Simulation summary

The reaction Ru(dmpd)2 → C14H21Ru* + H* (by C-H scission; Ru(dmpd)2 = bis(2,4-dimethylpentadienyl)ruthenium) at a full inhibitor layer of butanethiol (bound by BuSH → C4H9S* + ½ H2; 5.7 per nm²), less one molecule per cell, on bare Ru(0001) (1.57 nm² cell) was studied in r2SCAN+rVV10 (remark: an unconfirmed saddle), where its Bader charge of the reacting Ru atom at the transition state equals 0.01 e, its Bader charge of the reacting C atom at the transition state equals -0.08 e and its Bader charge of the reacting H atom at the transition state equals -0.10 e.
The reaction Ru(tmm)(CO)3 → Ru(tmm)(CO)2* + CO* (Ru(tmm)(CO)3 = tricarbonyl(trimethylenemethane)ruthenium) at a full inhibitor layer of butanal (bound by butanal → C4H7O* + ½ H2; 4.0 per nm²), less one molecule per cell, on bare W(110) (1.48 nm² cell) was studied in r2SCAN+rVV10 (remark: the inhibitors move aside, over an unknown barrier), where its Bader charge of the reacting Ru atom at the transition state equals 0.43 e and its Bader charge of the reacting C atom at the transition state equals 0.68 e.
Within r2SCAN+rVV10, the reaction RuO2(OH)(μ-O)* + H2 → RuHO2(μ-O)* + H2O on methylated amorphous SiO2 (a model of SiOCH), with 2.8 Si-CH3 and 1.4 OH per nm², carrying the product of C-H* + RuO4 → C-(RuO4·H)* (1.45 nm² cell) (remark: one patch of a glass that a learned potential made; the slab may have a lower form) is found to have a Bader charge of the reacting Ru atom at the transition state of 2.00 e and a Bader charge of the reacting O atom at the transition state of -1.07 e.
Within r2SCAN+rVV10, the reaction Ru(dmbd)(CO)3 → Ru(dmbd)(CO)2* + CO* (Ru(dmbd)(CO)3 = tricarbonyl(2,3-dimethylbutadiene)ruthenium) on pristine Mo(110) (1.12 nm² cell) is found to have a Bader charge of the reacting Ru atom at the transition state of 0.57 e and a Bader charge of the reacting C atom at the transition state of 0.20 e.
Within r2SCAN+rVV10, the reaction Ru(tmm)(CO)3 → Ru(tmm)(CO)2* + CO* (Ru(tmm)(CO)3 = tricarbonyl(trimethylenemethane)ruthenium) at a full inhibitor layer of aniline (bound by aniline → C6H6N* + ½ H2; 2.0 per nm²) on pristine Co(0001) (1.47 nm² cell) (remark: the inhibitors move aside, over an unknown barrier) is found to have a Bader charge of the reacting Ru atom at the transition state of 0.62 e and a Bader charge of the reacting C atom at the transition state of 0.60 e.